Task: estimate the rev-vdW-DF2 result for the reaction HCl* → Cl* + H* on Ir(111) precovered with 6.8 Cl per nm² (1.03 nm² cell) (remark: not checked against measurements; an adsorbed state may be short-lived).
Answer: reaction energy relative to isolated adsorbed species, without coadsorbate interactions -0.84 eV

Q: What does rev-vdW-DF2//r2SCAN+rVV10 give for the etch step *AlBr + *Br → AlBr2(g) (the Al is an adatom, and takes Br from the terrace) on Br-covered RuAl(110) (1.0 Br/nm² on the terrace) (surface unit cell of 1.00 nm²) (remark: not checked against measurements; its electronic state is in doubt; r2SCAN+rVV10's magnetism here may be an artefact; the open-shell product is less sure)?
A: The ΔEr for forming the separated products is 3.97 eV and the energy to desorb the gaseous product is 3.53 eV.

Task: estimate the rev-vdW-DF2 result for dissociation of adsorbed CH₃NH₂ into adsorbed CH₃NH and an adsorbed H atom on Si-terminated MnP-type RhSi(011) (axes b < a < c) (remark: not checked against measurements).
Answer: reaction energy relative to isolated adsorbed species, without coadsorbate interactions 0.09 eV

Q: What does r2SCAN+rVV10 give for the reaction Si-N + NH3 → Si-NH2 + H-N of one molecule with one Si-N bond in amorphous SiOCN containing 11 atomic percent hydrogen (modeled as Si₄₀O₄₀N₁₈C₁₀H₁₄) (lowest identified by screening such bonds) (remark: this method missed its lab check on reaction energies; the glass is a bond-switching model)?
A: The net reaction energy E_rxn (reference: molecule in vacuum and empty glass matrix, negative values favorable) is -1.08 eV.

Q: What does optB88-vdW//rev-vdW-DF2 give for SiCl₂F₂* → SiClF₂* + Cl* on the Si-terminated TaSi₂(101̄2) surface (remark: not checked against measurements)?
A: The reaction energy relative to isolated adsorbed species, without coadsorbate interactions is -0.84 eV.

Task: estimate the rev-vdW-DF2 result for the reaction of adsorbed cyclo[CCHCHCHCHCH] with adsorbed O to adsorbed cyclo[CCCHCHCHCH] and OH on Mo(110) (remark: not checked against measurements).
Answer: reaction energy relative to isolated adsorbed species, without coadsorbate interactions 0.79 eV

Task: estimate the ωB97M-V//r2SCAN+rVV10 result for the etch step HF(g) → F (on 1 Ti) + H (on 1 O) (HF splitting its H-F bond, starting over Ti and O) on clean rutile TiO₂(110) surface (surface unit cell of 1.15 nm²) (remark: not checked against measurements; sensitive to the slab's thickness).
Answer: product energy with respect to the separated reactants -1.75 eV

Task: estimate the r2SCAN+rVV10//rev-vdW-DF2 result for the elementary step CH₂C(C)CHO* + O* → CH₂C(C)CO* + OH* on Ru(101̄5) (remark: not checked against measurements).
Answer: reaction energy relative to isolated adsorbed species, without coadsorbate interactions 0.16 eV

Task: estimate the HSE06-D3(BJ)//r2SCAN+rVV10 result for the reaction Ru(EtCp)2 → Ru(EtCp)* + EtCp* (Ru(EtCp)2 = bis(ethylcyclopentadienyl)ruthenium) on Cu₂O(100) slab with 5.6 bridge-bonded OH per nm² (native Cu oxide model) (1.43 nm² surface unit cell) (remark: not checked against measurements).
Answer: adsorbed-product state energy with respect to the isolated reactants 1.94 eV

Q: What does r2SCAN+rVV10//rev-vdW-DF2 give for the reaction CH3C* → CH3* + C* on Si-terminated ZrSi2(021) (axes c < a < b) (remark: not checked against measurements)?
A: The reaction energy relative to isolated adsorbed species, without coadsorbate interactions is -0.61 eV.

Task: estimate the HSE06-D3(BJ)//r2SCAN+rVV10 result for the etch step (*Si)2(*SiF)SiF + HF(g) → (*Si)(*SiF)SiF2 + *SiH (HF breaking the Si-Si back bond; doped with As; As in place of a subsurface Si, two bonds from the site) on Si(100)-(2×1), with one F on each dimer atom (1.18 nm² cell) (remark: not checked against measurements; a state is metallic, and so sensitive to the k-mesh; for very heavy doping, and the dopant's effect is uncertain by about 0.1 eV; its electronic state is in doubt).
Answer: energy of reaction (infinitely separated reactants to product) -0.51 eV

Q: What does r2SCAN+rVV10//rev-vdW-DF2 give for the reaction Al(N(CH3)2)2Cl* → Al(N(CH3)2)Cl* + N(CH3)2* on Al/Sc-terminated Al3Sc(111) (remark: this method puts whole depositions too far uphill)?
A: The reaction energy relative to isolated adsorbed species, without coadsorbate interactions is 0.19 eV.

Task: estimate the RPBE//rev-vdW-DF2 result for the reaction Al(dmap)I2* → Al(dmap)I* + I* on Al-terminated θ-CuAl2(001) (dmap: 1-dimethylamino-2-propoxide) (remark: this method puts whole depositions too far uphill).
Answer: reaction energy relative to isolated adsorbed species, without coadsorbate interactions -0.17 eV

Q: What does r2SCAN+rVV10//rev-vdW-DF2 give for the dissociation of SiBrI₃* into SiI₃* and Br* on the Si-terminated TiSi(210) surface (lattice parameters b < c < a) (remark: not checked against measurements; an adsorbate has partly split)?
A: The reaction energy relative to isolated adsorbed species, without coadsorbate interactions is -0.64 eV.

Task: estimate the optB88-vdW//r2SCAN+rVV10 result for the reaction SiH4 → SiH3* + H* on bare Cu(111) (0.88 nm² cell) (remark: not checked against measurements).
Answer: adsorbed-product state energy with respect to the isolated reactants -0.57 eV

Q: What does optB88-vdW//rev-vdW-DF2 give for the reaction SiCl3N(CH3)2* → SiCl2N(CH3)2* + Cl* on Si-terminated IrSi(011) (axes b < a < c) (remark: not checked against measurements)?
A: The reaction energy relative to isolated adsorbed species, without coadsorbate interactions is -1.82 eV.

Task: estimate the r2SCAN+rVV10//rev-vdW-DF2 result for the reaction CHC* → CH* + C* on Ni/Si-terminated NiSi(010) (axes b < a < c) (remark: not checked against measurements).
Answer: reaction energy relative to isolated adsorbed species, without coadsorbate interactions -0.34 eV

Task: estimate the rev-vdW-DF2 result for the reaction Al(N(CH3)2)2* + TiCpCl3* → Al(N(CH3)2)2Cl* + TiCpCl2* on Al-terminated γ-TiAl(110) (remark: this method puts whole depositions too far uphill).
Answer: reaction energy relative to isolated adsorbed species, without coadsorbate interactions -1.18 eV

Q: What does RPBE//r2SCAN+rVV10 give for the ligand transfer F* + AlH(CH3)2 → H* + AlF(CH3)2, which hands H to a top Hf atom (originally bonded to 5 F and 3 O) on fluorinated monoclinic HfO₂(1̄11) surface at a F coverage of 18.3 nm⁻² (surface unit cell of 1.31 nm²) (remark: not checked against measurements; other bonds change too; the starting site has a lower form; the surface is metastable, as it has a lower form)?
A: The E_rxn, isolated reactants to isolated products is -0.41 eV, the final-state energy before desorption, relative to the separated reactants is -1.37 eV and the energy to desorb the gaseous product is 0.96 eV.

Task: estimate the r2SCAN+rVV10//rev-vdW-DF2 result for CH₃* dissociation to CH₂* and H* on C54-phase TiSi₂(131) with mixed Si/Ti termination (indexed with a < b < c) (remark: not checked against measurements).
Answer: reaction energy relative to isolated adsorbed species, without coadsorbate interactions 0.04 eV

Q: What does RPBE//rev-vdW-DF2 give for CH₃OH* → CH₂OH* + H* on the Si-terminated NbSi₂(101̄2) surface (remark: not checked against measurements)?
A: The reaction energy relative to isolated adsorbed species, without coadsorbate interactions is -0.08 eV.

Task: estimate the rev-vdW-DF2 result for the reaction Ni(EtCp)2* → Ni(EtCp)* + (EtCp)* on Ni-terminated δ-Ni2Si(100) (axes b < a < c) (remark: this method puts whole depositions too far uphill).
Answer: reaction energy relative to isolated adsorbed species, without coadsorbate interactions -2.55 eV

Q: What does RPBE//rev-vdW-DF2 give for *CH₃C(CH₂)CH₂ → *CH₃C(CH)CH₂ + *H on the N/Ti-terminated TiN(100) facet (remark: not checked against measurements)?
A: The reaction energy relative to isolated adsorbed species, without coadsorbate interactions is 1.52 eV.

Task: estimate the rev-vdW-DF2 result for the reaction cyclo[CH(CH3)CH2CH2CH2CH2]* → cyclo[C(CH3)CH2CH2CH2CH2]* + H* on Rh(211) (remark: not checked against measurements).
Answer: reaction energy relative to isolated adsorbed species, without coadsorbate interactions -0.28 eV

Task: estimate the r2SCAN on r2SCAN+rVV10 geometries result for the reaction Si-H + HBr → Si-Br + H2 of one molecule with one Si-H bond in Si₃₆N₂₂C₂₈H₅₄ model of a-SiCN:H at 39 at% H (attack at Si bearing 2 H and 2 C, leaving H attached to 1 Si, one 1.49 Å bond chosen as representative) (remark: the same calculation in r2SCAN+rVV10 missed its lab check on reaction energies; the glass is a bond-switching model).
Answer: ΔEr (free gas + empty glass → reacted glass + free gaseous byproduct, < 0 if favorable) -0.62 eV

Task: estimate the ωB97M-V//r2SCAN+rVV10 result for the reaction [C5H7O2]* + Hf(NMe2)4 → NMe2* + [C5H7O2]Hf(NMe2)3* (Hf(NMe2)4 = tetrakis(dimethylamido)hafnium) at a full inhibitor layer of acetylacetone (enol) (bound by Hacac + OH* → C5H7O2* + H2O; 3.1 per nm²), less one molecule per cell, on a-Ta₂O₅ (4.7 OH/nm²) (1.27 nm² surface unit cell) (remark: not checked against measurements; one patch of a glass that a learned potential made; other bonds change too; the slab has a lower form).
Answer: adsorbed-product state energy with respect to the isolated reactants -2.34 eV

Task: estimate the r2SCAN+rVV10//rev-vdW-DF2 result for the reaction NH3* + O* → NH2* + OH* on Co(0001) (remark: not checked against measurements).
Answer: reaction energy relative to isolated adsorbed species, without coadsorbate interactions -0.07 eV

Task: estimate the r2SCAN+rVV10 result for the reaction Si-O + H2O → Si-OH + H-O of one molecule with one Si-O bond in BSG oxide with a 4:15 B-to-Si atomic ratio (simulation cell Si₃₀B₈O₇₂) (representative scissile bond of 1.62 Å, attacked Si center 4-fold coordinated by O, departing O 2-fold by Si with a bond angle of 136°) (remark: this method missed its lab check on reaction energies; the glass is a bond-switching model).
Answer: net reaction energy E_rxn (reference: molecule in vacuum and empty glass matrix, negative values favorable) 0.25 eV

Q: What does RPBE//rev-vdW-DF2 give for MoCl* → Mo* + Cl* on Si-terminated Mo₅Si₃(110) (remark: this method puts whole depositions too far uphill)?
A: The reaction energy relative to isolated adsorbed species, without coadsorbate interactions is 0.80 eV.

Task: estimate the rev-vdW-DF2//r2SCAN+rVV10 result for the reaction [C5H7O2]* + MoF6 → F* + [C5H7O2]MoF5* at a full inhibitor layer of acetylacetone (enol) (bound by Hacac → C5H7O2* + ½ H2; 2.7 per nm²) on clean W(110) (1.48 nm² surface unit cell) (remark: not checked against measurements).
Answer: adsorbed-product state energy with respect to the isolated reactants -0.38 eV

Task: estimate the rev-vdW-DF2 on r2SCAN+rVV10 geometries result for the reaction Ga-O + H2O → Ga-OH + H-O of one molecule with one Ga-O bond in Ga₂O₃ in non-crystalline form (lowest identified by screening such bonds) (remark: the same calculation in r2SCAN+rVV10 missed its lab check on reaction energies; a learned potential made the glass; the search is unsure in glasses with a metal; the attacked bond doesn't fully break).
Answer: net reaction energy E_rxn (reference: molecule in vacuum and empty glass matrix, negative values favorable) -1.10 eV

Task: estimate the rev-vdW-DF2 result for the dissociation of adsorbed SiHCl₂ into adsorbed SiHCl and Cl on Ni(111) (remark: not checked against measurements).
Answer: reaction energy relative to isolated adsorbed species, without coadsorbate interactions -0.54 eV